Simulation summary

With PBEsol+D3(BJ), we obtain for C12H6Te6 [C2/c] a calculated bandgap of 0.81 eV. Calculations on TiBi [P213] (lattice fixed to that of ZrBi) with HSE12 yield a calculated bandgap of 0.00 eV. Calculations on Mo2SnS6 [P-3m1] (lattice fixed to that of Zr2SnS6) with HSE06 yield a calculated bandgap of 0.00 eV. With HSE06, we obtain for Fr2CuCl5 [P4/mmm] (+0.75% biaxial strain in the (001) plane) a calculated bandgap of 0.00 eV. With r²SCAN, we obtain for CuIn2Bi [R3m] (+2.4% biaxial strain in the (0001) plane) a calculated bandgap of 0.00 eV. With PBEsol, we obtain for Ca2CdSn [Fm-3m] a calculated bandgap of 0.00 eV. Calculations on 2H-tungsten disulfide [P63/mmc] ([1-100]–[0001] shear strain: +2.4%) with DD-r²SCANH yield a calculated bandgap of 1.66 eV. When unstrained WS2 (2H, P63/mmc) is measured, the band gap is 1.35 eV (single crystal, 300 K, indirect, optical absorption). With PBEsol, we obtain for Pb6CdSnSe8 [P2/m] (-1% [100] uniaxial strain) a calculated bandgap of 0.00 eV. With HSE06, we obtain for PbZn4S5 [I4/mmm] a calculated bandgap of 0.00 eV. With HSEsol, we obtain for hafnium ditelluride (HfTe2) [P63mc] a calculated bandgap of 0.00 eV. With PBEsol, we obtain for Cd3Hg5S4Se4 [P3m1] a calculated bandgap of 0.00 eV. Calculations on Na8SF6 [R-3] (lattice fixed to that of Ag8SF6) with HSE06 yield a calculated bandgap of 4.12 eV. With HSE06, we obtain for Co5Al4Ge [P4/mmm] a calculated bandgap of 0.00 eV. With HSE06, we obtain for PdZnIn4 [P4/mmm] a calculated bandgap of 0.00 eV. Calculations on MgZnHg4Se6 [Cm] with PBEsol yield a calculated bandgap of 0.00 eV. With r²SCAN0, we obtain for SrLiP [P63/mmc] a calculated bandgap of 2.98 eV. Calculations on Cs3SO4H [P-43m] with TASK yield a calculated bandgap of 5.32 eV. With HSE06, we obtain for Ta12RhAuSb2 [Pmm2] a calculated bandgap of 0.00 eV. Calculations on BaSrZr2O6 [Pmma] (Pmma order with 33% unlike pairs) with LDA yield a calculated bandgap of 3.34 eV. Calculations on CaCu2SiSe3Te [Ama2] with B1WC yield a calculated bandgap of 1.93 eV. Calculations on Au6In [R-3] with HSEsol yield a calculated bandgap of 0.00 eV. Calculations on Be2C [Fm-3m] with LDA yield a calculated bandgap of 2.06 eV. With r²SCAN, we obtain for L10 VRh (+2% [100] uniaxial strain) a calculated bandgap of 0.00 eV. Calculations on Au5Zn3 [P4/mmm] (+1.5% biaxial strain in the (001) plane, other dimensions held) with HSE03+SOC yield a calculated bandgap of 0.00 eV. Calculations on Sc3NiZn2 [P-3m1] (at 6 GPa) with HSE06 yield a calculated bandgap of 0.00 eV. Calculations on FeMgIn3 [Pm-3m] with r²SCAN (remark: not the ground state; doubtful) yield a calculated bandgap of 0.00 eV. Calculations on C8H20Cu2I2N4S4 [P-1] (+1.5% biaxial strain in the (010) plane, other dimensions held) with HSE06+D3 yield a calculated bandgap of 3.29 eV. Calculations on Pb4Sn3S7 [Imm2] (-4.5% strain along the [100] axis, no transverse cell relaxation) with HSE12 yield a calculated bandgap of 0.00 eV. With HSE06+D3(BJ), we obtain for Hf4Ni4BiSb3 [Pmm2] a calculated bandgap of 0.00 eV. Calculations on Mg2BeZn2Te5 [I-4m2] (-1.6% [110] uniaxial strain) with HSE06 yield a calculated bandgap of 2.72 eV. Calculations on CoPtV2Si4 [Pm] with WC yield a calculated bandgap of 0.00 eV. Calculations on Ag8Ni [I4/mmm] with HSE12 yield a calculated bandgap of 0.00 eV.